First-principles data

Crystal, System, Functional, Average As–O bond distance for coordinated phosphoryl groups [Å], Mean As–O(hydroxido) bond length [Å], no. of H-bonds donated to outer H₂O, Count of accepted hydrogen bonds from outer-sphere water
[As(H₂PO₄)₂(OH)₄]⁻ in aqueous solution, "octahedral, singlet, ligand bound by 2 phosphoryl O, protonated at phosphoryl O ×4; ligand, in any protonation state: phosphate", B3LYP-D4/C-PCM with 12 explicit outer waters, 1.898, 1.824, 5, 6